Computed values

With HSE06 hybrid DFT, we obtain for O interstitial in an amorphous HfO2 stack between TiN(001) electrodes with 5.2 nm⁻² excess O (4.3 Å from the outermost electrode plane at interface 1, in a-HfO2, 8.6×10¹³ cm⁻²) (remark: one site in one model; includes a wider rearrangement of the stack; another form of the defect shifts it differently; only its sign was checked against measurements) a ΔSBH for electrons (positive = increase in effective work function) of 0.51 eV.

Calculations on interstitial H in an amorphous SiO2 stack with Mo(110) electrodes on both sides and 1.8 extra O per nm² (interface 1, 3.8 Å on the electrode side, density per area 8.9×10¹³ cm⁻²) with HSE06 hybrid DFT (remark: one site in one model; includes a wider rearrangement of the stack; only its sign was checked against measurements) yield a ΔSBH for electrons (positive = increase in effective work function) of -0.03 eV.

With DFT (PBEsol), we obtain for Nb substituting for Hf in a stack of monoclinic HfO2(010) sandwiched between Mo(110) electrodes with 5.6 extra O atoms/nm² (in monoclinic HfO2, 3.2 Å from the outermost electrode layer at interface 1, site with 7 O nearest neighbours, areal density 9.4×10¹³ cm⁻²) (remark: one site in one model; only its sign was checked against measurements) a ΔSBH for electrons (positive = increase in effective work function) of -0.12 eV.

With LAK, we obtain for an O vacancy in a stack of amorphous Al2O3 between TiN(001) electrodes (3.8 Å from the electrode's outer plane at interface 1, in the amorphous Al2O3, at a site bonded to 3 Al, 8.6×10¹³ per cm²) (remark: one site in one model; includes a wider rearrangement of the stack; another form of the defect shifts it differently; only its sign was checked against measurements) a ΔSBH for electrons (positive = increase in effective work function) of 1.09 eV.

Calculations on the N vacancy in TiN(001)/a-ZrO2/TiN(001) with Δn_O = +5.2 nm⁻² (N = 8.6×10¹³ cm⁻², inside the electrode at 4.3 Å from interface 1, first shell of 6 Ti) with DFT (PBEsol) (remark: one site in one model; only its sign was checked against measurements) yield a ΔSBH for electrons (positive = increase in effective work function) of 0.03 eV.

Calculations on the O vacancy in Ti3AlC(001)/m-HfO2(001)/Ti3AlC(001) (distance to the outermost electrode plane 2.0 Å, interface 1, neighbours: 2 Hf, 1 Ti, sheet density 7.5×10¹³ cm⁻²) with HSE06 hybrid DFT (remark: one site in one model; includes a false magnetism of the electrode; only its sign was checked against measurements) yield a ΔSBH for electrons (positive = increase in effective work function) of 0.17 eV.

Calculations on N on O's site in a stack of amorphous HfO2 and amorphous SiO2 between TiN(001) electrodes with 1.7 more O per nm² (2.0 Å from the electrode's outer plane at interface 1 (with the amorphous HfO2), at a site bonded to 2 Hf + 1 Ti, 8.6×10¹³ per cm²) with DFT (PBEsol) (remark: one site in one model; only its sign was checked against measurements) yield a ΔSBH for electrons (positive = increase in effective work function) of 0.04 eV.

Calculations on H interstitial in an electrode/dielectric/electrode stack of (010)-oriented monoclinic HfO2 between W(110) (2.0 angstrom from the electrode's outer atomic plane at interface no. 1, 9.4×10¹³ per square centimetre) with HSE06 hybrid DFT (remark: one site in one model; only its sign was checked against measurements) yield a ΔSBH for electrons (positive = increase in effective work function) of 0.01 eV.

Calculations on an O vacancy in a stack of amorphous Al2O3 between W(110) electrodes (1.3 Å from the electrode's outer plane at interface 2, at a site bonded to 1 Al + 3 W, 8.8×10¹³ per cm²) with HSE06 hybrid DFT (remark: one site in one model; only its sign was checked against measurements) yield a ΔSBH for electrons (positive = increase in effective work function) of -0.06 eV.

Calculations on Al on Zr's site in a stack of orthorhombic Hf0.5Zr0.5O2 between TiN(111) electrodes (2.8 Å from the electrode's outer plane at interface 1, at a site bonded to 6 O, 6.3×10¹³ per cm²) with HSE06 hybrid DFT (remark: one site in one model; the oxide holds a little charge at the Fermi level; run without spin; only its sign was checked against measurements) yield a ΔSBH for electrons (positive = increase in effective work function) of 0.11 eV.

With r2SCAN meta-GGA, we obtain for the F_O substitution in the TiN(001)/amorphous SiO2/TiN(001) sandwich containing 1.7 extra O per nm² (distance to the outermost electrode plane 2.0 Å, interface 1, neighbours: 2 Si, 1 Ti, sheet density 8.6×10¹³ cm⁻²) (remark: one site in one model; only its sign was checked against measurements) a ΔSBH for electrons (positive = increase in effective work function) of 0.13 eV.

Calculations on Si_Al in an amorphous-Al2O3 stack between Mo(110) electrodes carrying 6.2×10¹⁴ additional O per cm² (2.9 Å from the outermost electrode plane at interface 1, site bonded to 5 O, 8.9×10¹³ cm⁻²) with DFT (PBEsol) (remark: one site in one model; includes another atom's leaving its site; includes a wider rearrangement of the stack; only its sign was checked against measurements) yield a ΔSBH for electrons (positive = increase in effective work function) of -0.25 eV.

Calculations on Ti_Si in an amorphous-SiO2 stack between Ru(0001) electrodes carrying 1.1×10¹⁴ additional O per cm² (2.6 Å from the outermost electrode plane at interface 1, site bonded to 4 O, 10.5×10¹³ cm⁻²) with r2SCAN meta-GGA (remark: one site in one model; another form of the defect shifts it differently; only its sign was checked against measurements) yield a ΔSBH for electrons (positive = increase in effective work function) of 0.24 eV.

With LAK, we obtain for C on O's site in a stack of amorphous SiO2 between W(110) electrodes with 1.8 more O per nm² (distance to the outermost electrode plane 1.2 Å, interface 1, neighbours: 1 Si, 2 W, sheet density 8.8×10¹³ cm⁻²) (remark: one site in one model; only its sign was checked against measurements) a ΔSBH for electrons (positive = increase in effective work function) of 0.07 eV.

Calculations on interstitial F in a stack of amorphous Al2O3 between TaN(001) electrodes with 4.8 extra O per nm² (2.0 angstrom from the electrode's outer atomic plane at interface no. 1, 8.0×10¹³ per square centimetre) with HSE06 hybrid DFT (remark: one site in one model; another form of the defect shifts it differently; only its sign was checked against measurements) yield a ΔSBH for electrons (positive = increase in effective work function) of 0.12 eV.

Calculations on the Hf site occupied by Al in a stack of amorphous HfO2 between two TaN(001) contacts (distance to the outermost electrode plane 2.4 Å, interface 1, neighbours: 1 N, 6 O, sheet density 8.0×10¹³ cm⁻²) with r2SCAN meta-GGA (remark: one site in one model; includes another atom's leaving its site; includes a wider rearrangement of the stack; only its sign was checked against measurements) yield a ΔSBH for electrons (positive = increase in effective work function) of -0.07 eV.